- intermetallic TiCoBi (#216), evaluated at temperature T = 600 K: DFT-r2SCAN median free path (heat carriers) 39 nm, median speed (heat carriers) 2.2 km/s, median lifetime (heat carriers) 16 ps
- calcium manganese tin oxide CaMn$_{2}$SnO$_{6}$ (#146), evaluated at temperature T = 600 K: r²SCAN+U median free path (heat carriers) 20 nm, median speed (heat carriers) 3.4 km/s, median lifetime (heat carriers) 4.9 ps